* orthorhombic ScFe2CP (space group Cmcm), Ti_Sc, 1 in 6: MACE-MPA-0 (machine-learned potential) substitution energy 0.82 eV
* tetragonal YbPb (space group P4/mmm), neutral Va_Yb, 32-atom cell: GGA-PBEsol (remark: doubtful) density of states within about 0.4 eV of the Fermi level 4.620 states/eV per atom